Simulation summary

| Crystal | Symmetry | Case | Functional | Result |
|---|---|---|---|---|
| NaGaH4 | F-43m | - | HSE06 | formation energy -0.06 eV per atom |
| tetragonal GeO4Ti | I-4m2 | -2.4% biaxial strain in the (001) plane | PBEsol | strain normal to the (001) plane 2.986 % |
| tetragonal calcium titanium platinum germanide (CaTiPt2Ge) | I-4m2 | - | PBEsol+DMFT | largest lasting moment of a d shell in the paramagnet 0.191 μB; largest instantaneous moment of a d shell 1.623 μB; mass enhancement of the quasiparticles 1.104 |
| monoclinic sodium rubidium bismuth sulfide (NaRbBi2S4) | C2 | - | r2SCAN | volume 29.4 Å³ per atom |
| tetragonal beryllium cadmium selenide (BeCd4Se5) | I-4 | on the lattice of BeHg4Se5 | MGGAC | calculated band gap 2.18 eV |
| orthorhombic intermetallic MoPd2Ir | Cmcm | - | PBEsol | calculated band gap 0.00 eV |
| cubic intermetallic Pt7Ag | Fm-3m | - | r2SCAN | density 19.82 g/cm³; mean distance to the nearest neighbour 2.794 Å; lattice constant a 7.904 Å; mean distance from the Ag site to its 12 nearest neighbours 2.794 Å |
| tetragonal intermetallic IrRhPt10 | I4/mmm | at 1.5 GPa | PBEsol | volume 14.7 Å³ per atom |